1. Au2TiF6 (space group P-31m): PET-MAD-S 1.6+D3(BJ) (machine-learned potential) wavenumber of the lowest-lying optical phonon at the Brillouin zone centre (negative if imaginary) 57.51 cm⁻¹
2. tetragonal AgCu2I4 (space group P-42m): MACE-MPA-0 (machine-learned potential) wavenumber of the lowest-lying optical phonon at the Brillouin zone centre (negative if imaginary) 40.86 cm⁻¹
3. cubic Nb2MoAl (space group Fm-3m): SOGGA11 wavenumber of the lowest-lying optical phonon at the Brillouin zone centre (negative if imaginary) 90.64 cm⁻¹
4. monoclinic V2Ti2O7 (space group C2/m): PET-OMat-S (machine-learned potential) wavenumber of the lowest-lying optical phonon at the Brillouin zone centre (negative if imaginary) -27.31 cm⁻¹
5. trigonal Sn3Ge2C7 (space group P3m1): PET-OMat-S (machine-learned potential) wavenumber of the lowest-lying optical phonon at the Brillouin zone centre (negative if imaginary) 30.80 cm⁻¹
6. cubic TiFeCo4 (space group F-43m): PET-OMat-S (machine-learned potential) wavenumber of the lowest-lying optical phonon at the Brillouin zone centre (negative if imaginary) 76.01 cm⁻¹
7. Cs2Na2NiPdSe4 (space group Pmm2): PET-OMat-S (machine-learned potential) wavenumber of the lowest-lying optical phonon at the Brillouin zone centre (negative if imaginary) -45.99 cm⁻¹
8. VNi2Al (space group P4/mmm), +1% biaxial strain in the (001) plane: DFT (r2SCAN) wavenumber of the lowest-lying optical phonon at the Brillouin zone centre (negative if imaginary) 170.1 cm⁻¹
9. Zn5SSe3Te (space group R3m): PET-OMat-S (machine-learned potential) wavenumber of the lowest-lying optical phonon at the Brillouin zone centre (negative if imaginary) -84.31 cm⁻¹
10. TiAg4Cu5 (space group P3m1): EAM (force field) wavenumber of the lowest-lying optical phonon at the Brillouin zone centre (negative if imaginary) 26.16 cm⁻¹
11. cubic YAgCuIn (space group F-43m): DFT-PBEsol wavenumber of the lowest-lying optical phonon at the Brillouin zone centre (negative if imaginary) 96.47 cm⁻¹
12. cubic CaWF6 (space group Fm-3m): PET-MAD-S 1.6 (machine-learned potential) wavenumber of the lowest-lying optical phonon at the Brillouin zone centre (negative if imaginary) 79.85 cm⁻¹
13. MoPtSi (space group Cmmm): hybrid DFT (HSE06) wavenumber of the lowest-lying optical phonon at the Brillouin zone centre (negative if imaginary) -120.7 cm⁻¹
14. Rh2CuAl3 (space group P4/mmm): DFT-PBEsol wavenumber of the lowest-lying optical phonon at the Brillouin zone centre (negative if imaginary) 113.3 cm⁻¹
15. orthorhombic Ga4B3P7 (space group Imm2): PET-MAD-S 1.6 (machine-learned potential) wavenumber of the lowest-lying optical phonon at the Brillouin zone centre (negative if imaginary) 85.35 cm⁻¹
16. tetragonal MgCo2B2 (space group I4/mmm): HSE12s wavenumber of the lowest-lying optical phonon at the Brillouin zone centre (negative if imaginary) 246.3 cm⁻¹